Simulation summary

crystal & space group & method & remark & formation energy [eV per atom] \\
\hline
HfSi$_3$O$_8$ & C2/m, #12 & DFT-LDA & doubtful: it includes the strain energy of another functional's geometry & -3.13 \\